crystal  space group  case  theory  remark  result
amorphous form of InGaZnO4  -  In atom (bonded to 6 O at 2.05 to 2.37 Å), defect-free, quenched sample 7  r²SCAN with semicore states  such values missed their lab check, which had only other elements; a learned potential made the glass  ¹¹⁵In quadrupole coupling C_Q (eQV_zz/h) -222 MHz
InMe3 adsorbed on GaN(0001), with OH on three in four of the top Ga atoms and H2O on the rest  -  coverage 0.95 per nm², intact  r²SCAN+rVV10  not checked against measurements; the slab has an unscreened polarization field; the surface is metastable, as it has a lower form; a bond of the surface opens  binding energy to the surface (negative if bound) -0.95 eV
elementary step *SiF + *H → *HF + *Si on the Si-terminated (011) surface of IrSi (b < a < c setting)  -  -  RPBE//rev-vdW-DF2  not checked against measurements  reaction energy with each species adsorbed separately 1.39 eV
cubic RuSi  #221  Al replacing Ru (AlRu)  r²SCAN  not checked against measurements  E_f − E_f,min for Al sites, Ru-rich limit bounded by zero native defect formation energy 2.92 eV; E_f − E_f,min for Al sites, Si-rich limit bounded by zero native defect formation energy 1.45 eV; E_f − E_f,min for Al sites at mid-range chemical potentials 2.18 eV